DFT results

We ran RPBE on the Sb monomer at an A step (square microfacet) on Ir(111) (remark: the same calculation in r2SCAN+rVV10 missed its lab check on barriers) and found that its hopping barrier on the upper terrace is 0.308 eV, its hopping barrier along the step's foot is 0.679 eV, its barrier for descending the step by a hop, from its upper edge is 0.181 eV and its Ehrlich-Schwoebel barrier by a hop (descent saddle less terrace saddle) is -0.183 eV.
We ran r²SCAN ΔSCF on an O atom (neighbours In at 2.13 Å (which has 6 O), In at 2.14 Å (5 O), In at 2.16 Å (6 O)) in amorphous In-Ga oxide (In:Ga = 1:1) (defect-free, quenched sample 5) (remark: not checked against measurements; a learned potential made the glass) and found that its core-level O 1s binding-energy shift (relative to its element's mean in the defect-free film) is -0.62 eV.
When an O atom (bonded to 2 In and 1 Ga; 3.90 Å from the defect) at an O vacancy holding one H (charge +1; as H on metal; the missing O was bonded to 2 In and 1 Ga; nearest metals In at 1.9 Å, Ga at 2.0 Å, In at 2.5 Å, In at 3.4 Å and In at 3.4 Å) in In-Ga-O in the amorphous phase (In:Ga at. ratio 2:1) is calculated with DFT-r2SCAN (remark: such values missed their lab check; a learned potential made the glass), the quadrupole coupling C_Q of ¹⁷O is 4.69 MHz and the field-gradient asymmetry η is 0.27.
We ran ωB97M-V/C-PCM//B3LYP-D4 on the OH⁻-induced splitting of the Si–Si linkage in Si(SiH$_3$)$_2$F-SiH$_3$ (a molecular model of silicon) in water with N(CH$_3$)$_4$⁺ present (associative mechanism, 3 additional explicit waters, preformed etchant complex at 1 mol/L) (remark: this method missed its lab check; in ωB97M-V/SMD it lies below a neighboring minimum, so is no barrier from that side; a structure keeps a stray imaginary mode) and found that its Gibbs energy of the first transition state relative to the separated reactants (Si-O forms and H transfer, 25 °C) is 13.1 kJ/mol.
When an F atom (bonded to 2 Zn of the surface; one of 3 alike) of reacted NF3 (split into NO (with O from the slab, with no bond to the surface) and 3 × F (on Zn)) on fluorinated wurtzite ZnO(10-10), with 11.9 F per nm² (coverage 0.75 per nm²) is calculated with r²SCAN+rVV10 (remark: the surface is metastable, as it has a lower form; other products may be lower), the shortest bond length F-Zn (to the surface) is 1.90 Å, the longest bond length F-Zn (to the surface) is 1.98 Å and the height above the adsorbate-free surface's top heavy atom is -1.5 Å.
When an O atom (bonded to 3 Ga; 2.43 Å from the defect) at an O vacancy with one H 2.1 Å away (charge -1; as H on metal; the missing O was bonded to 3 Ga; the metals nearest to the vacant site are Ga at 1.4 Å, Ga at 1.6 Å, Ga at 2.2 Å, Ga at 3.2 Å and Ga at 3.6 Å) in glassy Ga$_2$O$_3$ is calculated with DFT-r2SCAN (remark: such values missed their lab check; a learned potential made the glass; metals trap two of the electrons), the quadrupole coupling C_Q of ¹⁷O is 5.10 MHz and the field-gradient asymmetry η is 0.59.
We ran DFT-HSE06 on a Sn-for-La substitution in hexagonal lanthanum sesquioxide (P$\bar{3}$m1, No. 164) (spin magnetic moments of 0 and 1 μB in charge states +1 and 0, respectively, metastable in charge state +1) (remark: one charge is never the lowest (negative U)) and found that its mass-weighted displacement ΔQ between the charge states (+1/0) is 3.72 amu^½ Å and its largest displacement of an atom between the charge states (+1/0) is 0.20 Å.
We ran PBE0-D3(BJ)//ωB97X-D3(BJ) on an intermediate of the gas-phase ligand exchange Ni(acac)2 + Al(CH3)2Cl → Ni(acac)Cl + Al(acac)(CH3)2 (triplet, with both the old and the new bonds; acac: acetylacetonate) (remark: not checked against measurements; a ground state's spin is unsure) and found that its enthalpy at 298 K relative to the separated reactants is -146.5 kJ/mol.